First-principles data

Sr2Au4ZnSi3 (C222), Sn at the Si position (SnSi) (5-fold site), substituted fraction x = 1/9 / r²SCAN / substitution energy E_sub: -0.2 eV